Computed values

## Sn$_{2}$SiGeSe$_{8}$ [P$\bar{1}$, #2]
MACE-MPA-0 (machine-learned potential) results
bulk modulus: 42 GPa

## MnCoGe$_{2}$(100) [C2/m, #12], 5.5 Å slab
PBEsol results
density of states within about 0.2 eV of the Fermi level: 0.609 states/eV per atom
spin polarisation near the Fermi level: -26.66 %
largest spin moment on one atom: 3.157 μB

## SrZrO$_{2}$(11$\bar{2}$0) [R3m, #160], 7.3 Å slab
HSE06 results
remark: doubtful
electron affinity: 2.33 eV

## Co$_{2}$ZrSi$_{2}$ [I4/mmm, #139]
PBE results
density of states within about 0.4 eV of the Fermi level: 0.568 states/eV per atom

## Sn$_{4}$S$_{3}$Se$_{5}$ [P1, #1], In$_\text{Sn}$ defect (site 3 of 4), sublattice concentration 1/8
r2SCAN results
remark: doubtful: it includes the strain energy of another functional's geometry
substitution energy: 0.42 eV

## Cr$_{3}$AlO$_{4}$Cl$_{4}$ [Amm2, #38], sheet, layer count 1
rev-vdW-DF2 results
formation energy: -1.90 eV per atom

## TlAlPAs [R3m, #160]
PBE0 results
calculated widest gap near the Fermi level: 0.739 eV
calculated gap between filled and empty levels: 0.739 eV

## Zn₄TeSSe₂ [Cm]
Stillinger-Weber (force field) results
volume: 23.6 Å³ per atom

## Cu6Hg3As4S12 [R3], neutral As-on-S antisite (site 4 of 4), 25-atom cell
r2SCAN results
remark: doubtful: the moment doesn't fit the electron count, so bands are partly filled on this k-mesh
calculated widest gap near the Fermi level: 0.342 eV
calculated gap between filled and empty levels: 0.000 eV

## AgPS$_{3}$(110) [C2/m, #12], 22.6 Å slab
PBE0@PBE results
ionization energy: 6.83 eV

## Ta$_{3}$Nb [Fm$\bar{3}$m, #225]
MACE-MPA-0 (machine-learned potential) results
formation energy: 0.00 eV per atom

## AuCuSn$_{2}$(001) [Pnnm, #58], 8.6 Å slab
PBE+D3 results
work function: 4.47 eV

## Cd$_{5}$Zn$_{2}$SSe$_{6}$ [R3m, #160], neutral Va$_\text{Cd}$ defect (site 5 of 5), 42-atom supercell
LDA results
calculated widest gap near the Fermi level: 0.287 eV
calculated gap between filled and empty levels: 0.000 eV

## 2H-SiC [P63mc], neutral C vacancy, 36-atom cell
PBEsol results
mean outward shift of the defect site's first shell of neighbours: -0.028 Å
largest shift of a host atom: 0.039 Å

## Ba$_{2}$Sb(100) [I4/mmm, #139], 10.6 Å slab
PBE results
mean distance to the nearest neighbour: 3.523 Å
distance between the film's outermost nuclei: 9.691 Å
shortest distance between two atoms: 3.392 Å

## CoCu(11$\bar{2}$0) [P$\bar{6}$m2, #187], 4.9 Å slab
WC results
density of states within about 0.2 eV of the Fermi level: 1.073 states/eV per atom
spin polarisation near the Fermi level: -68.68 %
largest spin moment on one atom: 1.817 μB